{"compound": "BiSbSe3", "space_group": "Pmn21", "method": "PET-OMat-S+D3(BJ) (machine-learned potential)", "volume [Å³ per atom]": 27}
{"compound": "Cd3Zn3SeTe5", "space_group": "#156", "system": "at 0.5 GPa", "method": "HSE06", "lowest optical phonon at the zone centre (negative if imaginary) [cm⁻¹]": 21.07}